DFT results

crystal  symmetry  method  result
Tl2InUTe4  P2/m  r2SCAN+rVV10  nearest neighbours (In–Te) 3.03 Å; nearest neighbours (U–Te) 3.09 Å; nearest neighbours (Tl–Te) 3.39 Å
TiNb₆Mo₂  C2/m  r2SCAN meta-GGA  field gradient Vzz (Ti) -1.15 ×10²¹ V/m²; field gradient's asymmetry (Ti) 0.23; quadrupole coupling size (Ti) 6.85 MHz; highest NQR line (Ti) 1.46 MHz; field gradient Vzz (Mo) 1.49 ×10²¹ V/m²; field gradient's asymmetry (Mo) 0.49
LaRu₂PdGa₄  R3̄m  r2SCAN meta-GGA  wavelength (dip in reflectance) 400 nm; reflectance (dip in reflectance) 44 %
Sr₁₃Mn₈O₃₀  P1̄  r2SCAN+U shifted to the HSE06 gap  refractive index at 589 nm (at 21° from b) 1.78; refractive index at 589 nm (at 34° from a) 2.04; refractive index at 589 nm (at 26° from c) 2.15
Ni₃Cu₄Zn₂  C2/m  r2SCAN meta-GGA  interband ε2 (0.5 eV) 48; interband ε2 (0.75 eV) 27; interband ε2 (1 eV) 24; interband ε2 (1.25 eV) 21; interband ε2 (1.5 eV) 20; interband ε2 (2 eV) 16
NaAm₂S₃  Immm  r2SCAN meta-GGA  magnetisation 1.05 T; spin polarisation at Fermi level 100 %
ScCuZn₁₁  C2/m  r2SCAN meta-GGA  quadrupole coupling size (Cu) 4.74 MHz; highest NQR line (Cu) 2.38 MHz
Nb3Ru  P4/mmm  r2SCAN meta-GGA  mean Bader charge (Nb) 0.47 e; mean Bader charge (Ru) -1.41 e